Q: What does DFT-PBE give for Gd4Fe9Co5 (R-3m)?
A: The net magnetization is 0.10 μB/atom.

Task: estimate the r2SCANh result for LuTaO4 (I41md).
Answer: net magnetization 0.00 μB/atom

Task: estimate the DFT-r2SCAN result for K2Au2In (Immm).
Answer: net magnetization 0.00 μB/atom

Task: estimate the DFT-r2SCAN result for BaCu2O3 (P41212).
Answer: net magnetization 0.00 μB/atom